At the DFT-HSE06 level, a neutral interstitial C atom in Ca$_{6}$Ag$_{16}$N in Im-3m (supercell size: 46 atoms) shows a density of states within about 0.4 eV of the Fermi level of 0.318 states/eV per atom. At the r2SCAN+rVV10 level, a substitutional Si impurity at the Ti site in C15 TiCr$_{2}$ (1/8 substitution) shows a substitution energy of 0.12 eV. According to PET-OMat-S (machine-learned potential), YRuPbSi in P2$_{1}$/m has a volume of 21.3 Å³ per atom. According to DFT-r2SCAN, Y substituting for Pd in PdIn in Pm-3m (1 in 16) has a lattice constant a of 3.306 Å, a mean distance from the doped site to its 8 nearest neighbours of 3.035 Å and a change in volume per atom of 3.540 %.